hydroxylated SnO2(110) surface of rutile carrying 4.7 terminal plus 4.7 bridging OH per nm², surface O atom (bonded to H and Sn, and to Ga of the adsorbate; level with the adsorbate-free surface's top heavy atom; one of 2 alike) beside the adsorbed product of the step O-H* + O-GaMe2* → (O)2GaMe* + CH4 (earlier: GaMe3 binds at O-H and loses Me as CH4), adsorbed at an areal density of 0.78/nm² by r²SCAN ΔSCF on r²SCAN+rVV10 geometries (remark: its lab check passed, but had no case like this; the product may have lower forms) => core-level O 1s binding energy (from the vacuum level of the adsorbate-free surface, calibrated to one measured line) 537.38 eV, core-level O 1s binding-energy shift (relative to the substrate's own line) 1.38 eV, initial-state part of the O 1s shift (relative to the substrate's own line) 0.35 eV, final-state (screening) part of the O 1s shift (relative to the substrate's own line) 1.03 eV
elementary step SiHN(C(CH3)(NCH3))(CH3)* → SiH* + Me-amd* on the (0001) surface of cobalt, Me-amd: N,N'-dimethylacetamidinate by optB88-vdW//rev-vdW-DF2 (remark: not checked against measurements) => reaction energy (each species adsorbed separately) -0.02 eV
H2O adsorbate on ruthenium (10-15) with ethylbenzene preadsorbed at an areal density of 1.8 nm⁻², 1.69 nm² cell, PhEt: ethylbenzene by r²SCAN+rVV10//rev-vdW-DF2 (remark: the same calculation in rev-vdW-DF2 missed its lab check on clean surfaces) => adsorption energy (negative if bound) -0.73 eV
Mo-site-doped 2H-MoSe2 (P63/mmc) with an atomic ratio W/(Mo + W) of 4.17% (6.7×10²⁰ cm⁻³), layered crystal in bulk form, neutral dopant superlattice, r2SCAN+rVV10 cell parameters of the undoped host, SOC excluded by r²SCAN on r²SCAN+rVV10 geometries (remark: the same calculation in HSE06 missed its lab check) => theoretical change in the band gap on doping (between the host-like band edges) 0.004 eV
amorphous indium zinc oxide with an atomic In:Zn ratio of 2:1, Zn atom (bonded to 4 O; 3.36 Å from the defect) at interstitial H (charge +1; as a hydroxyl; nearest metals Zn at 2.4 Å, In at 2.8 Å, In at 2.8 Å, In at 2.9 Å and In at 3.2 Å) by r2SCAN meta-GGA (remark: such values missed their lab check; a learned potential made the glass) => quadrupole coupling C_Q of ⁶⁷Zn -15.5 MHz, field-gradient asymmetry η 0.31
extra O atom at an interstitial site near the amorphous HfO2/amorphous InGa3Zn2O8 interface, 0.2 Å from interface 1 inside amorphous InGa3Zn2O8, coordinated by 1 Hf + 1 O + 1 Zn in the 0 charge state and by 1 Hf + 1 In + 1 Zn in the -2 state by HSE06 hybrid DFT (remark: one site in one model; a metastable level; includes a wider rearrangement of the stack; the defect moves or rebonds away from this site; not converged with the cell's size; its depth differs with its charge; this method missed its lab check; includes rebonding) => vertical level above valence band of amorphous InGa3Zn2O8 (charge -1 to -2) 3.85 eV, relaxation energy after the vertical transition (charge -1 to -2) 2.10 eV, mass-weighted displacement ΔQ between the charge states (-1/-2) 22.1 amu^½ Å
In2O3 in the amorphous phase, O atom (bonded to 3 In; 3.60 Å from the defect) at an O vacancy holding one H (charge +1; as H on metal; the missing O was bonded to 4 In; nearest metals In at 2.2 Å, In at 2.3 Å, In at 2.3 Å, In at 2.6 Å and In at 3.9 Å) by LAK on r²SCAN geometries (remark: such values missed their lab check; a learned potential made the glass) => quadrupole coupling C_Q of ¹⁷O 4.51 MHz
F on O's site in amorphous In-Zn oxide (In:Zn = 1:1), charge +1, as a fluoride ion, with F bonded to Zn at 1.97 Å, Zn at 2.00 Å, In at 2.28 Å by r2SCAN meta-GGA (remark: a learned potential made the glass) => highest harmonic wavenumber of the defect's atoms, with the host held 399 cm-1, Bader charge of that F -0.78 e